First-principles data

bare TiN(100), ordered monolayer of the thiol C6HF5S (R-SH → RS* + ½ H2, R = pentafluorophenyl), 3.74 molecules per nm², 2 per cell / rev-vdW-DF2 (remark: this kind of calculation missed its lab check; such tilts were far too large) / mean tilt of the tails from the surface normal: 40 degrees
germanium (Ge), Fe in an interstitial position, at the measured lattice, charge +1, spin 3/2, about C3v symmetry, nucleus: Fe with 10 Ge at 2.52 to 2.92 Å, part of the defect and with the most spin / r2SCAN on HSE06 geometries / net spin on the atom (in its Voronoi cell): 2.770 electrons
Ti2N (P42/mnm), Rh migration by the vacancy mechanism, on Ti's site, paired with a vacancy of Ti / r²SCAN (remark: not checked against measurements) / solute-vacancy binding energy (positive if they attract): 0.57 eV
the aqueous oxidation of the Ge-Ge bond of GeH(GeH3)2-GeH3 (a cluster model of germanium) by H2O2 with NH3, 3 further explicit waters, etchant at 1 mol/L, its parts already together, one-step oxidation / ωB97M-V/SMD//B3LYP-D4 (remark: this method missed its lab check; ωB97M-V's barriers for Ge and SiGe are far above those from measured etch rates) / Gibbs energy barrier at 25 °C (largest rise from the reactants or any minimum reached first): 145.4 kJ/mol / log10 of the Eyring rate per bond in s⁻¹ (25 °C, 1 mol/L of preassociated etchant): -12.7
gaseous Zn(OH)(hfac), name: (hexafluoroacetylacetonato)(hydroxo)zinc / G0W0@ωB97X-D3(BJ)//ωB97X-D3(BJ) / binding energy of occupied level 1 (counted from the highest, with levels of like energy grouped): 10.5 eV
silicon (Si), complex formed by a substitutional Zn impurity and a substitutional S impurity, charge state +1, total spin 1/2, point group approx. Cs / DD-PBE0 on HSE06 geometries (remark: probably depends on the cell's size) / net spin on all the S atoms: 0.01 electrons / net spin on all the Si atoms: 0.90 electrons / net spin on all the Zn atoms: 0.10 electrons
β-Si₃N₄(0001) surface with 6.0 NH₂ and 6.0 NH groups per nm², N atom (in Cl2H3N2Si; bonded to H, N and Si) of the adsorbed product of the step N-SiCl3* + N2H4 → N-SiCl2(NHNH2)* + HCl (earlier: SiCl4 binds at N-H and loses Cl as HCl), coverage 0.67 × 10¹⁴ cm⁻² / HSE06 ΔSCF on r2SCAN+rVV10 geometries (remark: its lab check passed, but had no case like this; the product may have lower forms) / core-level N 1s binding energy (from the vacuum level of the adsorbate-free surface, calibrated to one measured line): 404.00 eV / core-level N 1s binding-energy shift (relative to the substrate's own line): 3.56 eV
amorphous indium gallium zinc oxide with an atomic ratio of In:Ga:Zn = 2:1:2, O atom (bonded to 2 In and 1 Zn at 1.90 to 2.04 Å), quenched structure 6, no defects / r2SCAN with semicore states (remark: such values missed their lab check; a learned potential made the glass) / quadrupole coupling C_Q of ¹⁷O: 4.26 MHz
Al(111) (clean), band of the antisymmetric deformation of CH3 bonded to Si (mixed with the umbrella of CH3 bonded to N; 7 modes per cell) at the reacting site before the step SiMe3* → SiMe2* + Me* (earlier: SiMe3(NMe2) dissociates at its bond to NMe2), 1.1 nm² surface cell / r2SCAN+rVV10 (remark: not checked against measurements) / infrared intensity (per cell, field normal to the surface): 2.3 km/mol
bixbyite In2O3 (Ia-3), N on O's site next to Sn on In's site, charge +1, spin 1/2, on the In site with 6 O at a mean 2.18 Å, about C1 symmetry, nucleus: In with 5 O at 2.13 to 2.33 Å and 1 N at 2.22 Å, 2.22 Å from the atom with the most spin / DD-PBE0 on HSE06 geometries (remark: the sign means little, as η is near 1) / quadrupole coupling eQVzz/h of ¹¹⁵In: -77.3 MHz
(101) surface of α-cristobalite SiO₂ with 4.9 Q³ silanols per nm², reaction O-WF5* + H2S → O-WF4(SH)* + HF (co-reactant's ligand exchange; following O-H* + WF6 → O-WF5* + HF; the grafted W is bonded to one O of the surface), cell area 1.63 nm² / HSE06-D3(BJ)//r2SCAN+rVV10 / lowest unoccupied level of the slab (after the step, with any gaseous product gone, relative to vacuum): -5.00 eV
the gas-phase dissociative ionization e⁻ + Nb(OEt)2 → Nb(OEt)⁺ + OEt + 2 e⁻ / CCSD(T)//ωB97X-D3(BJ) (remark: not checked against measurements; a structure keeps a stray imaginary mode) / thermochemical threshold energy at 0 K: 11.32 eV